Calculated properties

Formula  Symmetry  Method  Magnetic moment [μB per atom]
Y4Mg2Se3S5  No. 8  DFT (r2SCAN)  0.00